With r2SCAN, we obtain for Si on Se's site in zinc-blende ZnSe [F-43m] (neutral, 2 unpaired electrons) (remark: rough, as its electronic state depends on the k-points) a displacement of Si from the lattice site of 0.04 Å.